Computed values

| Crystal | Case | Functional | Remark | Mean bond distance of the stretching bonds [Å] |
|---|---|---|---|---|
| SiO₂(101) (α-cristobalite, 4.9 single silanols/nm²) | band of the Si-O stretch of O bonded to Al and Si (mixed with the Al-O stretch of O bonded to Al and Si; one mode per cell) at the reacting site after the step O-SiMe3* + AlCl3 → O-AlCl2* + SiMe3Cl (earlier: SiMe3(NMe2) binds at O-H and loses NMe2 as HNMe2), supercell cross-section 1.6 nm² | PBEsol | the product may have lower forms | 1.603 |